With BSE on r²SCAN, we obtain for (SF3)(BF4) (I-42m) (element: S) a depth of the S K edge's first peak under the conduction band by the Bethe-Salpeter equation of 8.4 eV and a linear dichroism of the S K edge of 0.91 Mb.